Computed values

Q: What does PBEsol give for a neutral Hf-on-Sr antisite in SrHfO3 (R-3c, No. 167) (vs. pure elements, 40 atoms/cell)?
A: The defect formation enthalpy ΔH_f is 4.45 eV.

Task: estimate the HSE06 result for Zr6AuAg (1 0 0) (I4/mmm, No. 139) (6.7 Å thick).
Answer: work function 3.80 eV

Q: What does GFN1-xTB (tight binding) give for TaW3S5Se3 (Cm, No. 8)?
A: The density of states within about 0.4 eV of the Fermi energy is 0.381 states/eV per atom.

Q: What does HSE06 give for InAlAsSb (P3m1, No. 156)?
A: The mean atomic volume is 28.8 A^3/atom.

Q: What does HSE06 give for a (0001) film of HfPd3 (about 12 Å thick)?
A: The work function is 4.89 eV.

Q: What does rev-vdW-DF2 give for ScZr2Al3 (Imma, No. 74) (remark: doubtful: it includes the strain energy of another functional's geometry)?
A: The formation energy per atom is -0.46 eV/atom.

Q: What does PET-OMat-S (machine-learned potential) give for Ca2PtAu (Amm2, No. 38)?
A: The mean atomic volume is 24.5 A^3/atom.

Q: What does HSE06 give for KHBr2 (11-20) (P6_3/mmc, No. 194) (10.2 Å thick)?
A: The surface energy per unit area is 0.10 J/m^2.

Q: What does PBEsol give for Pt2Al3 (P-3m1, No. 164)?
A: The density of states within about 0.4 eV of the Fermi energy is 0.190 states/eV per atom.

Q: What does r2SCAN give for a neutral S vacancy defect (site 4 of 4) in a sheet of W2MoS4Te2 (27 atoms per supercell)?
A: The distance between the outermost atomic planes is 3.586 Å, the average nearest-neighbor outward relaxation at the defect site is -0.026 Å and the maximum host-atom displacement is 0.070 Å.

Q: What does PBEsol give for Bi on the Ta site in Hf3TaMn4 (P4/mmm, No. 123) (substituted fraction x = 1/4) (remark: doubtful: two programs disagree under PBEsol)?
A: The ΔE_sub is 2.06 eV.

Q: What does PBEsol give for Ag on the Sn site (site 1 of 2) in BaSrSn2Se4 (P2/m, No. 10) (substituted fraction x = 1/8) (remark: doubtful: the moment doesn't fit the electron count, so bands are partly filled on this k-mesh)?
A: The calculated largest spacing between adjacent energy levels near the Fermi level is 0.949 eV and the calculated E_gap (HOMO-LUMO) is 0.000 eV.

Q: What does r²SCAN+rVV10 give for MgNi2Sb (Fm-3m)?
A: The formation energy per atom is -0.21 eV/atom.

Task: estimate the HSE12 result for MgCdSSe (11-20) (P3m1, No. 156) (8.3 Å thick).
Answer: calculated smallest valence-to-conduction band gap at the same k-point 3.611 eV

Q: What does PBEsol+DMFT give for BaSrCaFeO6 (F-43m, No. 216)?
A: The largest screened d-shell local moment in the paramagnetic phase is 2.647 μ_B and the largest equal-time local magnetic moment of any d shell is 2.956 μ_B.

Task: estimate the PBEsol result for neutral O in an interstitial position in Cs2Pt3Te4 (Fmmm, No. 69) (vs. pure elements, 36 atoms/cell).
Answer: defect formation enthalpy ΔH_f -0.50 eV

Task: estimate the PBEsol result for TaTiFe (Imma).
Answer: net spin moment 0.14 μB per atom

Q: What does r2SCAN give for Te on the Bi site (site 1 of 2) in SiBi4Se7 (P-3m1, No. 164) (substituted fraction x = 1/12) (remark: doubtful: it includes the strain energy of another functional's geometry)?
A: The ΔE_sub is 1.69 eV.

Task: estimate the r2SCAN result for vanadium on the Co site (6-fold site) in Hf4Co7Ge6 (Im-3m, No. 229) (substituted fraction x = 1/14).
Answer: lattice parameter along the a axis 7.804 Å, mean distance between the dopant and its 6 nearest neighbours 2.521 Å and change in average atomic volume 0.945 %

Task: estimate the r2SCAN result for Fr4Zn2Cd2Sb3As (Imm2).
Answer: formation energy per atom -0.44 eV/atom

Q: What does r2SCAN give for BaSrNiPtPb6 (Amm2)?
A: The mean nearest-neighbour (NN) distance of nickel for a coordination number of 5 is 2.640 Å.

Task: estimate the HSE06 result for SrCa3Ge2 (1 1 0) (Pmc2_1, No. 26) (8.5 Å thick).
Answer: surface energy per unit area 0.75 J/m^2

Q: What does optB88-vdW give for a neutral Ag-on-Au antisite in Pd6AuAg (P4/mmm, No. 123) (32 atoms per supercell)?
A: The density of states within about 0.4 eV of the Fermi energy is 1.127 states/eV per atom.

Task: estimate the PBEsol result for Cu substituting for Rh in Nb3Rh (Pm-3n) (1 in 8).
Answer: density of states within about 0.4 eV of the Fermi energy 0.933 states/eV per atom